sapphire (aluminum(III) oxide), H in an interstitial position neighboring a N-for-O substitution, charge +1, spin 1/2, about C1 symmetry, nucleus: O with 4 Al at 1.86 to 1.99 Å, 2.74 Å from the atom with the most spin by DD-PBE0 on HSE06 geometries => ¹⁷O A_iso -7.52 MHz, oxygen-17 anisotropic hyperfine constant b, defined by A∥ = a + 2b -7.08 MHz, electric quadrupole interaction constant eQV_zz/h of O-17 2.14 MHz, ∫(ρ↑ − ρ↓) dV over the atom's Voronoi cell 0.038 electrons
low quartz (silicon(IV) oxide), P-for-O substitution, charge +1, spin 1, about C1 symmetry, nucleus: O with 2 Si at 1.60 to 1.63 Å, 3.02 Å from the atom with the most spin by DFT-HSE06 (remark: the ground state is unsure) => ¹⁷O A_iso -10.9 MHz, oxygen-17 anisotropic hyperfine constant b, defined by A∥ = a + 2b -2.84 MHz, electric quadrupole interaction constant eQV_zz/h of O-17 -4.89 MHz, EFG asymmetry (Vxx − Vyy)/Vzz 0.23, ∫(ρ↑ − ρ↓) dV over the atom's Voronoi cell 0.039 electrons, spin-up minus spin-down s occupation in the atom's PAW sphere 0.003 electrons
o-hafnium(IV) oxide in Pca2_1, O self-interstitial neighboring H in an interstitial position, charge 0, spin 1/2, about C1 symmetry, nucleus: O with 1 O at 2.05 Å and 3 Hf at 2.09 to 2.22 Å, 2.05 Å from the atom with the most spin by DD-PBE0 on HSE06 geometries (remark: this charge is never the stable one; the electron may be partly the host's own) => ¹⁷O A_iso -61.0 MHz, oxygen-17 anisotropic hyperfine constant b, defined by A∥ = a + 2b -68.8 MHz, electric quadrupole interaction constant eQV_zz/h of O-17 -5.52 MHz, ∫(ρ↑ − ρ↓) dV over the atom's Voronoi cell 0.417 electrons
monoclinic indium gallium zinc oxide (InGaZnO4) in P2/m, Zn-on-Ga antisite neighboring a Zn-on-Ga antisite, Ga and Zn ordered in rows, charge 0, spin 1, about C2h symmetry, nucleus: O with 1 Ga at 1.88 Å and 3 Zn at 1.95 to 2.20 Å, 2.8 Å from the atom with the most spin, mean of 4 alike by DD-PBE0 on HSE06 geometries => ¹⁷O A_iso -1.95 MHz, oxygen-17 anisotropic hyperfine constant b, defined by A∥ = a + 2b -2.98 MHz, electric quadrupole interaction constant eQV_zz/h of O-17 3.81 MHz, ∫(ρ↑ − ρ↓) dV over the atom's Voronoi cell 0.030 electrons
baddeleyite (zirconium(IV) oxide), Al-for-Zr substitution, charge 0, spin 1/2, about C1 symmetry, nucleus: O with 1 Al at 2.11 Å and 2 Zr at 2.32 to 2.34 Å, with the most spin by PBEsol on HSE06 geometries (remark: a lower, rearranged state exists) => ¹⁷O A_iso -25.5 MHz, oxygen-17 anisotropic hyperfine constant b, defined by A∥ = a + 2b -92.8 MHz, electric quadrupole interaction constant eQV_zz/h of O-17 -9.54 MHz, ∫(ρ↑ − ρ↓) dV over the atom's Voronoi cell 0.645 electrons
MgO in Fm-3m, vacancy of O next to a vacancy of O, charge +1, spin 1/2, about D2h symmetry, nucleus: O with 6 Mg at 2.09 to 2.13 Å, 2.09 Å from the atom with the most spin, mean of 8 alike by PBEsol on HSE06 geometries => ¹⁷O A_iso -7.37 MHz, oxygen-17 anisotropic hyperfine constant b, defined by A∥ = a + 2b -2.14 MHz, electric quadrupole interaction constant eQV_zz/h of O-17 -0.46 MHz, ∫(ρ↑ − ρ↓) dV over the atom's Voronoi cell 0.014 electrons
anatase (titanium(IV) oxide), Sn-for-Ti substitution, charge +1, spin 1/2, about C2v symmetry, nucleus: O with 3 Ti at 1.92 to 1.99 Å, 2.71 Å from the atom with the most spin, mean of 4 alike by DFT-HSE06 => ¹⁷O A_iso -8.97 MHz, oxygen-17 anisotropic hyperfine constant b, defined by A∥ = a + 2b -7.06 MHz, ∫(ρ↑ − ρ↓) dV over the atom's Voronoi cell 0.040 electrons, spin-up minus spin-down s occupation in the atom's PAW sphere 0.001 electrons, Np↑ − Np↓ in the atom's PAW sphere 0.036 electrons